{"formula": "Ca2GeS4(001)", "sg": "No. 70", "case": "11.3 Å thick film", "xc": "rMS-RPBEl", "remark": "doubtful: it includes the strain energy of another functional's geometry", "surface energy per unit area [J m-2]": 0.3}
{"formula": "NbTi5C6(010)", "sg": "No. 12", "case": "13.8 Å thick film", "xc": "r²SCAN", "surface energy per unit area [J m-2]": 3.8}
{"formula": "HfCoSi(010)", "sg": "No. 62", "case": "3.8 Å thick film", "xc": "LDA", "remark": "doubtful: it includes the strain energy of another functional's geometry", "surface energy per unit area [J m-2]": 2.7}
{"formula": "YC(010)", "sg": "No. 12", "case": "8.7 Å thick film", "xc": "r2SCAN+SOC", "remark": "doubtful: it includes the strain energy of another functional's geometry", "surface energy per unit area [J m-2]": 1.5}
{"formula": "V4Mo5(110)", "sg": "No. 139", "case": "12.9 Å thick film", "xc": "PET-OMat-S (machine-learned potential)", "surface energy per unit area [J m-2]": 2.7}
{"formula": "Ag5Se(10-10)", "sg": "No. 189", "case": "4.4 Å thick film", "xc": "HSE06", "remark": "doubtful: it includes the strain energy of another functional's geometry", "surface energy per unit area [J m-2]": 0.8}
{"formula": "ThS2(311)", "sg": "No. 225", "case": "11.9 Å thick film", "xc": "SevenNet-l3i5 (machine-learned potential)", "surface energy per unit area [J m-2]": 0.7}
{"formula": "Ni2AgSi", "sg": "P4/mmm", "case": "(110) surface, 3.9 Å film", "xc": "HSE06", "remark": "doubtful: it includes the strain energy of another functional's geometry", "surface energy per unit area [J m-2]": 1.4}
{"formula": "O3-NaCoO2(11-20)", "sg": "No. 166", "case": "4.3 Å thick film", "xc": "GGA-PBEsol", "remark": "doubtful", "surface energy per unit area [J m-2]": 1.4}
{"formula": "Co2NiB(110)", "sg": "No. 82", "case": "11.8 Å thick film", "xc": "r²SCAN", "remark": "doubtful: the cells may differ in a second way, such as a distortion that only some of them made, so their differences needn't come from the stated change", "surface energy per unit area [J m-2]": 2.3}
{"formula": "CaYTeSe(11-20)", "sg": "No. 160", "case": "4.2 Å thick film", "xc": "r2SCAN+rVV10", "remark": "doubtful: it includes the strain energy of another functional's geometry", "surface energy per unit area [J m-2]": 0.9}
{"formula": "Ti4WRu3", "sg": "P4/mmm", "case": "(110) surface, 6.5 Å film", "xc": "PET-MAD-S 1.6 (machine-learned potential)", "surface energy per unit area [J m-2]": 2.9}